Simulation summary

* Pt$_3$Cu in P4/mmm, (110) slab, 3.9 Å slab: vdW-DF2 work function 5.91 eV
* Cu2BSe3 in Cmc21, (100) surface, 16.4 Å film: BEEF-vdW work function 5.52 eV
* Hf2ZrNi in P4/mmm, (110) surface, 4.5 Å film: LDA work function 4.17 eV
* Mg4PdAu2, (0001) film, about 15 Å thick (on the ordered crystal's own axes): rMS-RPBEl work function 3.32 eV
* Ta$_4$W, (100)-oriented film, ~7 Å slab cut parallel to {210} of the cubic parent structure, with Nb occupying the outermost Ta sites: HISS work function 4.03 eV
* La$_3$AgAl$_3$Ge$_2$ in P$\bar{6}$2m, (10$\bar{1}$0) slab, 18.9 Å slab: HSE03 work function 2.41 eV
* CaSc$_4$Pd$_5$ in P4/mmm, (110) slab, 4.7 Å slab: LDA work function 2.99 eV
* ScZrZn2 in Cmcm, (010) surface, 4.7 Å film: BEEF-vdW work function 3.60 eV
* Pd$_3$PtGe$_2$ in C2/c, (001) slab, 3.8 Å slab: GGA-PBEsol work function 4.81 eV
* Ta$_2$NbW$_5$ in I4/mmm, (100) slab, 9.0 Å slab: GGA-PBEsol work function 4.78 eV
* TiPdSi in P$\bar{6}$2m, (10$\bar{1}$0) slab, 3.7 Å slab: GGA-PBEsol work function 4.62 eV
* TiCr$_2$, (10$\bar{1}$0)-oriented film, ca. 8 Å thick, outermost chromium exchanged for molybdenum: GGA-PBEsol work function 4.11 eV
* Y$_2$AuCuSi$_2$ in P$\bar{6}$m2, (11$\bar{2}$0) slab, 8.3 Å slab: r²SCAN+SOC work function 3.87 eV
* TiPt in P4/mmm, (110) surface, 9.8 Å film: GGA-PBEsol work function 4.41 eV
* ZrMnGe in Pnma, (010) surface, 7.4 Å film: rev-vdW-DF2 work function 4.21 eV
* RhGe$_4$ in P3$_1$21, (10$\bar{1}$0) slab, 14.3 Å slab: HSE06 work function 4.48 eV
* Pd$_5$Se in C2/m, (010) slab, 6.5 Å slab: r²SCAN+D3(BJ) work function 5.02 eV
* molybdenum monoboride, (100)-oriented film, ca. 8 Å thick, outermost molybdenum exchanged for iron: GGA-PBEsol work function 4.61 eV
* Ta$_3$B$_2$, (101)-oriented film, ca. 9 Å thick, outermost tantalum exchanged for vanadium: HSE06 work function 4.02 eV
* cesium tetrahydridoborate, (001)-oriented film, thickness: approx. 14 Å, indexing: ordered cell, substitution: Br for outermost H: r²SCAN work function 2.15 eV
* Eu$_2$O$_2$S in P$\bar{3}$m1, (10$\bar{1}$1) slab, 8.9 Å slab: r²SCAN work function 2.63 eV
* LaRhGa, (10$\bar{1}$0)-oriented film, thickness: approx. 12 Å, indexing: ordered cell, substitution: Nd for outermost La: GGA-PBEsol work function 2.75 eV
* Y$_4$HfRh$_5$ in P4/mmm, (110) slab, 4.7 Å slab: r²SCAN+D3(BJ) work function 3.39 eV
* B2 VRu in Pm$\bar{3}$m, (110) slab, 6.3 Å slab: rVV10 work function 4.87 eV